Simulation summary

| Crystal | Space group | Case | Functional | Remark | Result |
|---|---|---|---|---|---|
| diffusion of the Al self-interstitial along the Σ5 (310)[001] symmetric tilt grain boundary in L12 Al3Sc | - | - | PBEsol | not checked against measurements | point-defect segregation energy from bulk Al3Sc (negative if exothermic) -2.41 eV |
| bare Ru(0001) slab | - | (cyclopentadienyl)tris(dimethylamido)hafnium adsorbed on a full inhibitor layer of 1-hexyne (bound by BuCCH → C6H9* + ½ H2; 6.3 per nm²), less one molecule per cell,, cell footprint 1.57 nm², gas pressure set to 10 Pa | transition-state theory on r2SCAN+rVV10 | not checked against measurements; with estimated vibrations | log10 of the fractional coverage of physisorbed or chemisorbed intact molecules in equilibrium with the gas at 250 °C, not counting reactions -10.4 |
| transition state of the gas-phase reaction Hf(CH3O)(MeCp)2(CH3) + cyclo[NHSiH2NHSiH2] → Hf(NHSiH2NHSiH2OCH3)(MeCp)2(CH3) | - | singlet path, step 1 of 2; second reactant: a molecular model of a silazane ring of two Si; surface modeled: silicon nitride | ωB97X-D3(BJ) | - | Si-O bond distance (bond that forms during the reaction) 2.32 angstrom; Mayer bond order of the new Si–O bond made by the reaction 0.19 |
| amorphous Al2O3 with 7.2 F per nm² | - | surface F atom (bonded to Al, and to Al of the adsorbate; 0.4 Å above the adsorbate-free surface's top heavy atom) beside intact adsorbed AlEt3, coverage 0.90 per nm² | HSE06 ΔSCF on r2SCAN+rVV10 geometries | its lab check passed, but had no case like this; one small patch, and a learned potential made the glass; the surface is metastable, as it has a lower form; partly dissociated, with a bond stretched by over 18%; a bond of the surface opens | F 1s binding energy (referenced to the vacuum level of the adsorbate-free surface, calibrated to one measured line) 693.63 eV |
| quartz (silica) | No. 154 | Sn-for-Si substitution, spin-polarized, total moment 0 μB at charge state 0 and 1 μB at charge state -1 | HSE06 | the same atoms are lower as another defect; such values missed their lab check | structural relaxation energy of the q = 0 state from the atomic positions of the q = -1 state 2.07 eV; structural relaxation energy of the q = -1 state from the atomic positions of the q = 0 state 1.52 eV |
| La4C5Cl2 | C2/m | r2SCAN structure, axes b < c < a | r2SCAN + Boltzmann transport with a constant mean free path | not checked against measurements | transverse orbital magnetoresistance Δρ/ρ at Bλ = 100 T nm (averaged over three axes) 5.9 %; transverse orbital magnetoresistance Δρ/ρ at Bλ = 1000 T nm (averaged over three axes) 100 %; longitudinal Lorentz-force magnetoresistance Δρ/ρ0 (three-axis mean, B × mean free path = 100 T nm) 3.0 %; longitudinal Lorentz-force magnetoresistance Δρ/ρ0 (three-axis mean, B × mean free path = 1000 T nm) 38 % |
| splitting of RhCl(CO)* into RhCl* and CO* on the (111) face of rhodium with preadsorbed nitrogen at 6.0 × 10¹⁴ cm⁻² | - | 1.01 nm² of surface per periodic cell | rev-vdW-DF2 | this method missed its lab check on clean surfaces' barriers; the layer has a lower arrangement that the search missed; the barrier may be too high, as the path starts above the reactants' lowest state; the layer rearranges into a higher form than its reference, and a lower one may exist | energy barrier for the surface reaction from the adsorbed initial state 0.72 eV; reverse activation energy relative to the separately adsorbed products 0.77 eV; transition-state energy relative to that on the clean surface, both referenced to the gas phase 0.93 eV |
| gas-phase reaction Nb(NtBu)(NMe2)3 → Nb(NtBu)H(NMe2)2 + MeN=CH2 | - | - | r2SCAN-D4//PBE0-D3(BJ) | not checked against measurements | enthalpy change of the reaction at 298 K 187.0 kJ mol⁻¹ |
| gaseous methyl isocyanide (CNMe) | - | C atom (bonded to N), isolated molecular species | r2SCAN ΔSCF on r2SCAN+rVV10 geometries | - | C 1s core ionization energy (vacuum-level reference, calibrated using one measured peak) 292.26 eV; C 1s binding energy shift relative to C bonded to 4 H in gas-phase CH4 1.42 eV; initial-state contribution to the C 1s core-level shift relative to C bonded to 4 H in gas-phase CH4 1.39 eV; final-state effect on the C 1s core-electron binding energy shift from C bonded to 4 H in gaseous CH4 0.03 eV |
| interstitial H in amorphous In-Ga oxide (In:Ga = 3:1) | - | mean over samples | HSE06 (relaxed in HSE06) + transition-state theory with r2SCAN prefactors | a learned potential made the glass; the activation energy is too high, to judge by measurements | log D (base 10, D in cm²/s) at 100 °C with EF pinned at the CBM and trapping in the -1 charge state -18.0; log D (base 10, D in cm²/s) at 200 °C with EF pinned at the CBM and trapping in the -1 charge state -14.5; log D (base 10, D in cm²/s) at 300 °C with EF pinned at the CBM and trapping in the -1 charge state -12.3; log D (base 10, D in cm²/s) at 400 °C with EF pinned at the CBM and trapping in the -1 charge state -10.7 |
| W2Br8S2 sublimation | - | molecular crystal, sp. gr. P21/c, Z(primitive) = 2 | r2SCAN-D4//rev-vdW-DF2 | the same calculation in rev-vdW-DF2 missed its lab check on differences between like compounds | static sublimation energy without vibrational contributions 142.9 kJ mol⁻¹; molar enthalpy of sublimation at T = 298 K 137.9 kJ mol⁻¹; D4 term of the sublimation energy excluding zero-point and thermal effects 91.7 kJ mol⁻¹ |
| the gas-phase dissociative electron attachment e⁻ + Zn(MeCp) → Zn + MeCp⁻ | - | - | r2SCAN-D4//ωB97X-D3(BJ) | not checked against measurements | thermochemical threshold at 0 K -0.86 eV |